Simulation summary

transition-state theory with Eckart tunneling on PW6B95-D3(BJ)//ωB97X-D3(BJ) run on gas-phase abstraction Cu(P(CH3)3)(acac) + OH → Cu(CH3C(O)CHC(CH2)O)(P(CH3)3) + H2O, acac: acetylacetonate (remark: not checked against measurements) finished: log10 k_HPL at 100 °C (k in cm³/molecule/s) = -11.2, log10 k_HPL at 200 °C (k in cm³/molecule/s) = -11.6, log10 k_HPL at 300 °C (k in cm³/molecule/s) = -11.8, log10 k_HPL at 400 °C (k in cm³/molecule/s) = -12.0
transition-state theory with Eckart tunneling on ωB97M-V//ωB97X-D3(BJ) run on the gas-phase protolysis RuOF4 + CH3OH → RuO(CH3O)F3 + HF (remark: this method missed its lab check on rates; overstated, as the saddle lies below the reactants) finished: log10 k_HPL at 100 °C (k in cm³/molecule/s) = -13.6, log10 k_HPL at 200 °C (k in cm³/molecule/s) = -13.7, log10 k_HPL at 300 °C (k in cm³/molecule/s) = -13.8, log10 k_HPL at 400 °C (k in cm³/molecule/s) = -13.7
transition-state theory with Eckart tunneling on PBE0-D3(BJ)//ωB97X-D3(BJ) run on the gas-phase ligand exchange HfHI3 + SiH4 → HfH2I2 + SiH3I (remark: not checked against measurements) finished: log10 k_HPL at 100 °C (k in cm³/molecule/s) = -25.4, log10 k_HPL at 200 °C (k in cm³/molecule/s) = -22.2, log10 k_HPL at 300 °C (k in cm³/molecule/s) = -20.6, log10 k_HPL at 400 °C (k in cm³/molecule/s) = -19.6
transition-state theory with Eckart tunneling on PW6B95-D3(BJ)//ωB97X-D3(BJ) run on addition reaction RuO4 + HF → RuO3(OH)F in the gas phase (remark: not checked against measurements; may be far slower at low pressure) finished: log10 k_HPL at 100 °C (k in cm³/molecule/s) = -27.5, log10 k_HPL at 200 °C (k in cm³/molecule/s) = -24.3, log10 k_HPL at 300 °C (k in cm³/molecule/s) = -22.2, log10 k_HPL at 400 °C (k in cm³/molecule/s) = -20.7
transition-state theory with Eckart tunneling on PW6B95-D3(BJ)//ωB97X-D3(BJ) run on gas-phase oxidative-addition pathway from MoI4 + H2 to MoH2I4 (remark: the same calculation in ωB97M-V missed its lab check on rates; in ωB97M-V at 300 °C it's limited by the product's own Gibbs energy, so only an upper bound; needs a change of spin, so may be far slower; may be far slower at low pressure; a path in another spin may be far faster; the path was sought to a higher form of the product, so it may be slower) finished: singlet-channel log₁₀[k∞(100 °C)/(cm³ molecule⁻¹ s⁻¹)] = -27.6, singlet-channel log₁₀[k∞(200 °C)/(cm³ molecule⁻¹ s⁻¹)] = -24.3, singlet-channel log₁₀[k∞(300 °C)/(cm³ molecule⁻¹ s⁻¹)] = -22.1, singlet-channel log₁₀[k∞(400 °C)/(cm³ molecule⁻¹ s⁻¹)] = -20.5
transition-state theory with Eckart tunneling on r²SCAN-D4//ωB97X-D3(BJ) run on the gas-phase ligand exchange Nb(N(CH3)2)5 + Al(CH3)3 → Nb(N(CH3)2)4(CH3) + Al(N(CH3)2)(CH3)2 (remark: not checked against measurements; overstated, as the saddle lies below the reactants) finished: log10 k_HPL at 100 °C (k in cm³/molecule/s) = -17.3, log10 k_HPL at 200 °C (k in cm³/molecule/s) = -17.4, log10 k_HPL at 300 °C (k in cm³/molecule/s) = -17.4, log10 k_HPL at 400 °C (k in cm³/molecule/s) = -17.4
transition-state theory with Eckart tunneling on PW6B95-D3(BJ)//ωB97X-D3(BJ) run on reaction of BBrI2 with HI to form BI3 and HBr in the gas phase (remark: the same calculation in ωB97M-V missed its lab check on rates) finished: log10 k_HPL at 100 °C (k in cm³/molecule/s) = -25.4, log10 k_HPL at 200 °C (k in cm³/molecule/s) = -23.0, log10 k_HPL at 300 °C (k in cm³/molecule/s) = -21.3, log10 k_HPL at 400 °C (k in cm³/molecule/s) = -20.1
transition-state theory with Eckart tunneling on r²SCAN-D4//ωB97X-D3(BJ) run on gas-phase oxidative-addition pathway from PtCl2(CO)2 + SiHCl3 to PtH(SiCl3)Cl2(CO)2 (remark: the same calculation in ωB97M-V missed its lab check on rates; may be far slower at low pressure) finished: log10 k_HPL at 100 °C (k in cm³/molecule/s) = -31.4, log10 k_HPL at 200 °C (k in cm³/molecule/s) = -27.9, log10 k_HPL at 300 °C (k in cm³/molecule/s) = -25.6, log10 k_HPL at 400 °C (k in cm³/molecule/s) = -24.0
transition-state theory with Eckart tunneling on r²SCAN-D4//ωB97X-D3(BJ) run on reaction of TaCl5 with CH3CH2OH to form Ta(CH3CH2O)Cl4 and HCl in the gas phase (remark: the same calculation in ωB97M-V missed its lab check on rates; overstated, as the saddle lies below the reactants) finished: log10 k_HPL at 100 °C (k in cm³/molecule/s) = -11.8, log10 k_HPL at 200 °C (k in cm³/molecule/s) = -12.4, log10 k_HPL at 300 °C (k in cm³/molecule/s) = -12.8, log10 k_HPL at 400 °C (k in cm³/molecule/s) = -13.0
transition-state theory with Eckart tunneling on r²SCAN-D4//ωB97X-D3(BJ) run on exchange reaction Ti(CH3)Cl3(g) + SiH2Cl2(g) → TiH(CH3)Cl2(g) + SiHCl3(g) (remark: not checked against measurements) finished: log10 k_HPL at 100 °C (k in cm³/molecule/s) = -31.5, log10 k_HPL at 200 °C (k in cm³/molecule/s) = -28.0, log10 k_HPL at 300 °C (k in cm³/molecule/s) = -25.7, log10 k_HPL at 400 °C (k in cm³/molecule/s) = -24.1
transition-state theory with Eckart tunneling on PW6B95-D3(BJ)//ωB97X-D3(BJ) run on gas-phase ligand-exchange reaction VCl4 + SiH3N(CH3)2 → V(N(CH3)2)Cl3 + SiH3Cl (remark: not checked against measurements) finished: log10 k_HPL at 100 °C (k in cm³/molecule/s) = -18.8, log10 k_HPL at 200 °C (k in cm³/molecule/s) = -18.2, log10 k_HPL at 300 °C (k in cm³/molecule/s) = -17.7, log10 k_HPL at 400 °C (k in cm³/molecule/s) = -17.3
transition-state theory with Eckart tunneling on PW6B95-D3(BJ)//ωB97X-D3(BJ) run on reaction of Sn(CH3)4 with CH3SH to form Sn(CH3S)(CH3)3 and CH4 in the gas phase (remark: the same calculation in ωB97M-V missed its lab check on rates) finished: log10 k_HPL at 100 °C (k in cm³/molecule/s) = -35.1, log10 k_HPL at 200 °C (k in cm³/molecule/s) = -30.7, log10 k_HPL at 300 °C (k in cm³/molecule/s) = -27.7, log10 k_HPL at 400 °C (k in cm³/molecule/s) = -25.6